SnTe, two-dimensional crystal by DFT-PBE → mean nearest-neighbor separation 2.933 Å, out-of-plane distance between the outermost atoms 3.173 Å, unit cell dimension a 4.549 Å, b 4.601 Å, mean distance d_avg of the 5 nearest atoms from the Te site 3.184 Å
SnPbIn₂Li₄ [R-3m], lattice parameters set to Li₄Cd₂PbSn values by DFT-PBE → mean nearest-neighbor separation 2.912 Å, mean distance d_avg of the 14 nearest atoms from the In site 3.135 Å